DFT results

We ran r2SCAN + spin-orbit coupling on hole transport in ordered Zr0.5Ti0.5O2 [P1] and found that its thermoelectric power (TEP) at 600 K with doping of 1e+18 per cubic centimetre is 739 μV/K, its thermoelectric power (TEP) at 600 K with doping of 1e+19 per cubic centimetre is 541 μV/K, its thermoelectric power (TEP) at 600 K with doping of 1e+20 per cubic centimetre is 345 μV/K and its thermoelectric power (TEP) at 600 K with doping of 1e+21 per cubic centimetre is 165 μV/K.